DFT results

Within r²SCAN, a (310)-oriented Hf2Re5WY surface (C222_1) is found to have a surface energy of 2.74 J/m2.

Within r²SCAN+U, a (100)-oriented Al2Be2GeNiO8 surface (P2_1/m) (remark: may be polar) is found to have a surface energy of 2.11 J/m2.

a (01-11)-oriented AsLa7O48Sb8Ti8 surface (P3) was studied in r²SCAN, where its surface energy equals 0.92 J/m2.

The (10-1) surface of CaTb2Al2GeTe8 (P21/m) was studied in r²SCAN+rVV10, where its surface energy equals 0.44 J/m2.

a (10-11)-oriented Cl3LiZn surface (R-3) was studied in r²SCAN, where its surface energy equals 0.15 J/m2.

a (001)-oriented CaO4Re surface (I4_1/a) was studied in r²SCAN, where its surface energy equals 0.52 J/m2.

Within r²SCAN, a (22-1)-oriented Ca2Ge3O8 surface (C2/m) is found to have a surface energy of 0.92 J/m2.

a (310)-oriented Fe7Ga3 surface (C2/m) was studied in r²SCAN, where its surface energy equals 1.92 J/m2.

a (110)-oriented SSe2 surface (C2) was studied in r²SCAN+rVV10, where its surface energy equals 0.18 J/m2.

a (10-11)-oriented tantalum hemicarbide surface (R-3m) was studied in r²SCAN, where its surface energy equals 2.30 J/m2.

Within r²SCAN+rVV10, a (12-30)-oriented AcAt3 surface (P6_3/m) (remark: perhaps lowered by a distortion) is found to have a surface energy of 0.19 J/m2.

Within r²SCAN, a (041)-oriented CaGeRh2Si2Y2 surface (Cmcm) is found to have a surface energy of 1.22 J/m2.

a (110)-oriented AlCu surface (Pm-3m) was studied in r²SCAN, where its surface energy equals 0.83 J/m2.

Within r²SCAN+U+rVV10, a (101)-oriented metavanadic acid surface (P2_1/c) is found to have a surface energy of 0.47 J/m2.

The (010) surface of Al5As3SeS2 (Pmc21) was studied in r²SCAN+rVV10, where its surface energy equals 0.67 J/m2.

Within r²SCAN, a (01-11)-oriented Ga2Pt3Si4 surface (P-3m1) is found to have a surface energy of 1.00 J/m2.

a (10-10)-oriented Be3N3Ta surface (P-6m2) was studied in r²SCAN (remark: may be polar), where its surface energy equals 2.13 J/m2.

a (211)-oriented OOs2Ti4 surface (Fd-3m) was studied in r²SCAN, where its surface energy equals 2.39 J/m2.

a (211)-oriented As4CuGaSi2 surface (I-42m) was studied in r²SCAN, where its surface energy equals 0.78 J/m2.

The (013) surface of SmCoGe2 (Immm) (no spin) was studied in r²SCAN, where its surface energy equals 1.37 J/m2.

Within r²SCAN+rVV10, a (100)-oriented Cs3SbSe3 surface (P2_13) is found to have a surface energy of 0.23 J/m2.

Within r²SCAN, a (001)-oriented Tc2TiV2 surface (I4/mmm) is found to have a surface energy of 2.99 J/m2.

Within r²SCAN, the (01-15) surface of Ti2Mo4CoAl (R-3m) is found to have a surface energy of 2.65 J/m2.

The (11-2) surface of Cu(HSO4)2 (P21/c) was studied in r²SCAN+U+rVV10 (remark: perhaps lowered by a distortion), where its surface energy equals 0.46 J/m2.